DFT results

C15 CaNi₂ by the RPA on formation and cohesion (on r2SCAN's orbitals) => formation energy from exact exchange plus RPA correlation (EXX+RPA) -0.10 eV per atom, RPA cohesive energy 3.46 eV per atom
Hf3ZrN (Cm) by the RPA on formation and cohesion (on r2SCAN's orbitals) (remark: from hcp Zr) => formation energy from exact exchange plus RPA correlation (EXX+RPA) -0.738 eV per atom